Computed values

compound & space group & case & functional & calculated VBM–CBM gap [eV] & experiment \\
\hline
RhSbZn & F-43m & (110)-oriented surface, 17.1 Å film & r²SCAN+D3(BJ) & 0.0 & - \\
tetragonal AgCs2F4 & - & - & HSE06 & 0.0 & AgCs2F4 (phase not stated): optical gap 2.2 eV (charge-transfer absorption, optical absorption) \\